DFT results

| crystal | symmetry | system | theory | remark | result |
|---|---|---|---|---|---|
| tantalum trialuminide | I4/mmm | Al_Ta center, Al3Ti-type structure | RPBE + dilute-defect thermodynamics | not checked against measurements | E_f^eff (300 °C, stoichiometric) 2.17 eV; E_f^eff (300 °C, 0.2 at.% excess Al) 0.63 eV; E_f^eff (300 °C, 0.2 at.% excess Ta) 3.33 eV |
| 4H-SiC | P63mc | Be on Si's site, on the hexagonal site of Si, net spin 1 μB at charge -1 and 0 μB at charge -2 | hybrid DFT (HSE06) | the carrier changes its orbital on the way; such barriers missed their lab check, and real ones can be far lower | classical electron-capture energy barrier from the crossing of the configuration-coordinate curves, initial charge -1 0.58 eV; electron capture barrier from Marcus theory (initial charge state -1) 0.79 eV; E_b (Marcus), hole capture, q = -2 0.11 eV |
| gas-phase dissociative electron attachment e⁻ + BH2(NEt2) → BH(NEt2)⁻ + H | - | - | B2GP-PLYP-D3(BJ)//ωB97X-D3(BJ) | not checked against measurements | reaction threshold energy from thermochemistry at 0 K 4.64 eV |
| reactant complex of the gas-phase protolysis Cu(Me-amd) + N2H4 → Cu(NH2NH) + HMe-amd | - | singlet; HMe-amd: N,N'-dimethylacetamidine, Me-amd: N,N'-dimethylacetamidinate | ωB97X-D3(BJ) | - | r(Cu–N) of the scissile bond 1.88 Å; Mayer bond order of the Cu–N bond broken in the reaction 0.77; r(H–N) of the scissile bond 1.03 Å; Mayer bond order of the H–N bond broken in the reaction 1.00; distance between the Cu and N atoms that become bonded in the reaction 1.95 Å; MBO(Cu–N) for the bond formed during the reaction 0.53 |
| aqueous conversion of [Zn(NO3)(OH)(H2O)3] (distorted octahedral, singlet, ligand bound by 2 O) to [Zn(NO3)(OH)(H2O)2] (tetrahedral, singlet, ligand bound by 1 O) | - | balanced by liquid water; ligand, in any protonation state: nitrate | LC-ωPBE-D3(BJ)/SMD//B3LYP-D4 with no outer waters | not checked against measurements | standard Gibbs energy change (ΔG°, 25 °C) -13.1 kJ/mol |
| glassy In2O3 | - | O atom (neighbours In at 2.05 Å (which has 4 O), In at 2.07 Å (5 O), In at 2.08 Å (5 O)), quenched structure 2, no defects, broadening of 1 eV, energy axis shifted so the ZnO peak matches experiment | r²SCAN with a full core hole | not checked against measurements; a learned potential made the glass | peak absorption cross section at the oxygen K edge (1st peak out of 4) 0.86 Mb; O K-edge XANES peak height (absolute cross section, 2nd of 4 peaks) 0.70 Mb; absolute height of the 3rd of 4 oxygen K-edge absorption peaks 0.76 Mb; photoabsorption cross-section σ at O K-edge peak 4 of 4 0.37 Mb |
| one Sn atom on free-standing monolayer 1H-MoS2 with O in place of one S of the upper face | - | - | rev-vdW-DF2 on r²SCAN+rVV10 geometries | the same calculation in r2SCAN+rVV10 missed its lab check | depth of the deepest binding site below the free-atom energy (positive if bound) 1.41 eV; transition-state energy for penetration relative to the free atom 4.53 eV; energy at the global minimum site vs. adatom on the pristine sheet -0.20 eV; energy relative to an adatom on the pristine sheet at the transition state for passing through 5.74 eV |
| CdSe | P63mc | slip by 1/3[2-1-10] on (0001), in the shuffle set | LDA on r²SCAN geometries | not checked against measurements | unstable stacking fault energy γ_usf with in-plane relaxation also allowed 404 mJ/m² |